First-principles data

vdW-DF3-opt2 run on NiCu2Al2 intermetallic (Cm, no. 8), (010) facet, film thickness 5.3 Å finished: work function Φ = 4.62 eV
vdW-DF2 run on TaRh2 intermetallic (Cmcm, no. 63), (010) facet, film thickness 11.9 Å finished: work function Φ = 4.97 eV
r2SCAN run on LaZrNi2Ge2 (lanthanum zirconium nickel germanide) (P-3m1, no. 164), (11-20) facet, film thickness 4.2 Å finished: work function Φ = 3.59 eV
optB86b-vdW run on HfZr2Se3Te3 (Cm, no. 8), sheet, 1L nanosheet finished: work function Φ = 5.08 eV
PBEsol run on Sc4PtNi3 intermetallic (R-3m, no. 166), (11-20) facet, film thickness 6.7 Å finished: work function Φ = 3.68 eV
SG4 run on Ca2AgN (Cmcm), (001) surface, 4.9 Å film finished: work function Φ = 2.57 eV
HSE06 run on Ru4Pt intermetallic (P6_3/mmc, no. 194), (10-10) facet, film thickness 4.7 Å finished: work function Φ = 5.11 eV
r2SCAN run on ScAl2 (P6/mmm), (11-20) surface, 13.4 Å film finished: work function Φ = 4.39 eV
HSE06 run on Fe2TlS2 (iron thallium sulfide) (I4/mmm, no. 139), (100) facet, film thickness 7.3 Å (remark: doubtful) finished: work function Φ = 4.37 eV
HSE06 run on AuHgS (C2/m), (001) surface, 19.4 Å film finished: work function Φ = 4.83 eV
N12 run on RuCuZn2 intermetallic (Fm-3m, no. 225), (110) facet, film thickness 6.2 Å finished: work function Φ = 4.44 eV
r2SCAN run on TiMoVO6 (titanium molybdenum vanadium oxide) (P4_2nm, no. 102), (100) facet, film thickness 4.7 Å finished: work function Φ = 5.00 eV